compound; system; theory; remark; E(initial) w.r.t. isolated neutral DB + gas-phase H2 + hole at E_VBM(Ge) [eV]
unsaturated bond on a Ge atom bonded to three other Ge atoms, close to the interface of SiO2 on Ge(001); 1.1 Å into the Ge from interface 2, total charge +1, reaction: Ge-H + H on an anion → bare Ge + H2; HISS; "one path at one site in one model; the reactants have a lower arrangement; not checked against measurements"; -0.45